{"compound": "Al2AsGaInP3", "space_group": "Amm2, no. 38", "system": "ordering with Amm2 symmetry, 100% of pairs unlike", "method": "LDA", "theoretical band gap [eV]": 1.31}
{"compound": "BaO6PbRu2", "space_group": "Imm2, no. 44", "method": "HSEsol", "theoretical band gap [eV]": 0.00}
{"compound": "Ge5SiN8", "space_group": "Pm", "system": "-1.2% biaxial strain in the (001) plane", "method": "PBE", "theoretical band gap [eV]": 2.66}
{"compound": "PS4Y", "space_group": "I-4, no. 82", "system": "at the lattice parameters of InPS4", "method": "HSE03", "theoretical band gap [eV]": 2.89}